DFT results

When Sr2Pt4NiSi3 (P-4m2) is calculated with r2SCAN+rVV10, the electronic density of states near the Fermi level (within about 0.4 eV) is 0.637 states/eV per atom.

When a neutral hydrogen interstitial in MgZrGe₂O₇ (C2) (periodic cell with 33 atoms) is calculated with r2SCAN (remark: doubtful: two programs disagree under PBEsol), the maximum spin magnetic moment on a single atom is 0.649 μB.

We ran rev-vdW-DF2 on a two-dimensional crystal of VNICl₃ (P1̄) (1L) and found that its VBM depth below vacuum is 6.60 eV.

When Sb substituting for Te (site 4 of 5) in Hf2Pt2Se3Te5 (Cm) (10% Sb) is calculated with LDA, the electronic density of states near the Fermi level (within about 0.4 eV) is 0.257 states/eV per atom.

When a zirconium substitutional on lanthanum in LaRuFeSi₂ (I4̄m2) (1 in every 5 substituted) is calculated with WC, the electronic density of states near the Fermi level (within about 0.4 eV) is 0.691 states/eV per atom.

We ran optB86b-vdW on Pd₅Te (C2/m) (remark: doubtful: it includes the strain energy of another functional's geometry) and found that its enthalpy of formation is -0.19 eV per atom.

We ran sX-LDA on Sr₄Zn₃F₁₄ (P6̄2m) and found that its calculated largest Eg near the Fermi energy is 7.957 eV and its calculated energy of the lowest unoccupied state relative to the highest occupied state is 7.957 eV.

We ran SevenNet-0 (machine-learned potential) on Ti₅In₂Sn (I4/mmm) and found that its bulk modulus B0 is 98 GPa.

We ran HSE06 on La3Ni3Au3Sn5Sb (P2) (far pair) (remark: doubtful: it includes the strain energy of another functional's geometry) and found that its pairwise interaction energy ΔE_int (positive = repulsive) is 0.040 eV.

When IrPTe (P2₁/c) is calculated with vdW-DF-C09 (remark: doubtful: it includes the strain energy of another functional's geometry), the enthalpy of formation is -0.43 eV per atom.

We ran LDA on a two-dimensional crystal of TiBi (P4/nmm) (3L) and found that its electronic density of states near the Fermi level (within about 0.2 eV) is 0.835 states/eV per atom.

When an yttrium substitutional on indium (11-fold site) in Pd₂In₃ (P3̄m1) (1 in every 18 substituted) is calculated with PBEsol, the ΔE_sub is -0.58 eV.

When a carbon substitutional on nitrogen in Ba₂PdCuN (P4/mmm) (1 in every 6 substituted) is calculated with SCAN+rVV10, the electronic density of states near the Fermi level (within about 0.4 eV) is 0.284 states/eV per atom.

When a (110) slab of Sr₂PdAg (about 13 Å thick, with copper in place of the outermost silver) is calculated with r2SCAN, the work function Φ is 2.42 eV.

When neutral antisite gallium on the antimony sublattice (site 3 of 4) in InGa₄AlSb₆ (Cm) (periodic cell with 36 atoms) is calculated with r2SCAN, the calculated largest Eg near the Fermi energy is 0.347 eV and the calculated energy of the lowest unoccupied state relative to the highest occupied state is 0.000 eV.

When a titanium substitutional on scandium in YScIn₂N₄ (P2/m) (1 in every 4 substituted) is calculated with r2SCAN (remark: doubtful), the total magnetic moment per cell is 1 μB and the maximum spin magnetic moment on a single atom is 0.738 μB.

When a Ta₄PtNi(101) slab (P4/mcc) (7.8 Å thick) is calculated with WC, the work function Φ is 3.95 eV.

We ran PBEsol on Sr2Te3Se (P1) and found that its calculated band gap is 0.00 eV.

We ran r2SCAN on AgAu₄In (C2) and found that its calculated band gap is 0.00 eV.

We ran mBEEF on Hf₃S₃Se₂Te (P3m1) (remark: doubtful) and found that its electronic density of states near the Fermi level (within about 0.4 eV) is 0.161 states/eV per atom.

We ran PBEsol on In₃GaAl₂As₅P (Cm) and found that its calculated band gap is 0.54 eV.

When MgAu3Cu (C2/c) is calculated with WC, the electronic density of states near the Fermi level (within about 0.4 eV) is 0.289 states/eV per atom.

We ran r2SCAN on an arsenic substitutional on phosphorus (site 1 of 3) in Ca₂Ir₃RhP₄ (C222) (1 in every 12 substituted) and found that its ΔE_sub is 0.87 eV.

When Ag₂CdSnSTe₃ (Cm) is calculated with HSE06 (remark: doubtful), the calculated largest Eg near the Fermi energy is 0.643 eV.

We ran HSE06 on the neutral sulfur vacancy (site 2 of 2) in Pb₇S₃Se₄ (C2/m) (28-atom supercell, referenced to the pure elements) (remark: doubtful: it includes the strain energy of another functional's geometry) and found that its defect formation enthalpy ΔHf is 2.27 eV.

We ran MACE-MPA-0 (machine-learned potential) on CsO₄I (I4₁/amd) and found that its C44 is 6.87 GPa, its highest Γ-point phonon frequency of the simulation cell is 817.3 1/cm, its νH is 0.344, its polycrystalline P-wave velocity is 2.288 km s⁻¹, its isotropic aggregate VS is 1.117 km s⁻¹ and its θD from elastic constants is 127.4 K.

We ran HSE06+D3(BJ) on As substituting for Se (site 3 of 3) in Zr2TiSe3Te3 (P3m1) (1 in 12) and found that its ΔE_sub is 1.78 eV.

We ran PBEsol on the (10-10) surface of MnAl5 (P6322) (12.4 Å film) (remark: doubtful) and found that its work function Φ is 4.15 eV.

When La3Mn2N5 (Immm) is calculated with PET-OMat-S (machine-learned potential) (remark: not the ground state), the bulk modulus B0 is 132 GPa.

When neutral antisite silver on the ruthenium sublattice (next to 2 Co, 4 Nb and 6 Ru) in Nb₃Ru₅Co₂Ag₂ (Pm) (periodic cell with 24 atoms) is calculated with r2SCAN, the electronic density of states near the Fermi level (within about 0.4 eV) is 0.654 states/eV per atom, the degree of spin polarisation around EF is -19.91 %, the total magnetic moment per cell is 6.124 μB and the maximum spin magnetic moment on a single atom is 1.722 μB.

When a Nb₅In(110) slab (P4/mmm) (9.6 Å thick) is calculated with HISS, the work function Φ is 4.72 eV.

We ran SevenNet-0 (machine-learned potential) on BaPbOsO₆ (C2) and found that its volume per atom is 17.3 Å³ per atom.